formula; space group; case; method; remark; surface energy σ [J m⁻²]
Sc₂Rh₆B (1 1 1); Fm3̄m; 18.3 Å thin film; r²SCAN+SOC; doubtful: it includes the strain energy of another functional's geometry; 2.3
baddeleyite-type scandium oxyfluoride (0 1 0); -; 5.1 Å thin film; GGA-PBEsol; -; 2.1
CoGa₃ (1 0 0); P4₂/mnm; 9.3 Å thin film; GGA-PBEsol; -; 1.8
TaRh; P4/nmm; (001) surface, 6.0 Å film; SevenNet-0 (machine-learned potential); -; 2.8
molybdenum dioxide (MoO₂); Fm3̄m; (1 1 0) slab, 8.7 Å thin film; HSE; doubtful: two programs disagree under PBEsol; 1.7
CaZrIr₂ (1 1 0); P4/mmm; 11.4 Å thin film; r²SCAN; -; 1.7
FrInO2; I-42d; (110) surface, 6.7 Å film; GGA-PBEsol; -; 0.7
monoclinic Pt₃Si (0 1 0); -; 11.7 Å thin film; r²SCAN+SOC; doubtful: it includes the strain energy of another functional's geometry; 1.8
In₂ZrTe₃ (0 1 0); C2/m; 19.2 Å thin film; vdW-DF3-opt2; -; 0.6
Mg6Si2N; Fm-3m; (111) surface, 4.9 Å film; DFT-LDA; doubtful: it includes the strain energy of another functional's geometry; 0.9
ScIn4N5; Cm; (010) surface, 5.3 Å film; GGA-PBEsol; -; 1.5
Na4CdAs2; R-3m; (11-20) surface, 5.1 Å film; HISS; doubtful: it includes the strain energy of another functional's geometry; 0.3
Sr₂CoCuP₂ (112̄0); P6̄m2; 3.9 Å thin film; HSE; doubtful: it includes the strain energy of another functional's geometry; 0.6
CrRh₃ (112̄0); P6̄m2; 5.3 Å thin film; HSE; doubtful: it includes the strain energy of another functional's geometry; 2.7
ordered Ga₀.₂Al₀.₈As (1 0 0); I4̄m2; 6.0 Å thin film; r²SCAN+D4; -; 1.0
SrSiV₂O₈ (112̄0); P3̄; 7.9 Å thin film; optB86b-vdW; doubtful: it includes the strain energy of another functional's geometry; 2.5
BaPtPdAl₂ (1 1 0); Cmme; 6.7 Å thin film; r²SCAN+SOC; doubtful: it includes the strain energy of another functional's geometry; 0.9
ScPtAgIn (1 1 0); F4̄3m; 11.6 Å thin film; HSE; doubtful: it includes the strain energy of another functional's geometry; 1.1
TiIr₈ (1 1 0); I4/mmm; 11.5 Å thin film; DFT-LDA; doubtful: it includes the strain energy of another functional's geometry; 3.8
RuRh₃ (3 1 1); Pm3̄m; 9.1 Å thin film; mBEEF; doubtful: it includes the strain energy of another functional's geometry; 2.6
SrPtPoO₆ (112̄0); P312; 8.1 Å thin film; r²SCAN; doubtful: the cell isn't fully relaxed; 1.4
mcbirneyite (copper(II) orthovanadate); -; (0 0 1) slab, 12.1 Å thin film; r²SCAN; -; 0.6
Hf₂AlSi₂ (1 0 0); Immm; 7.7 Å thin film; DFT-LDA; doubtful: it includes the strain energy of another functional's geometry; 2.1
Rb₂VSe₅ (0 0 1); C2; 9.8 Å thin film; r²SCAN+rVV10; "not the ground state; doubtful: it includes the strain energy of another functional's geometry"; 0.4